Calculated properties

## SrCaPbFeO6 in F-43m, #216
MS2 results
maximum atom-resolved spin moment: 2.804 Bohr magnetons